- corundum-type titanium sesquioxide in #167: DFT-PBE (remark: doubtful: it includes the strain energy of another functional's geometry) energy of formation -2.89 eV per atom [observed: formation enthalpy = -1520.9 kJ/mol (β, 298 K)]
- Mn₃Pt in #194: DFT-PBE (remark: doubtful: it includes the strain energy of another functional's geometry) energy of formation -0.12 eV per atom